HgCd$_4$S$_5$ in I-4, No. 82 by optB88-vdW → computed bandgap 0.7 eV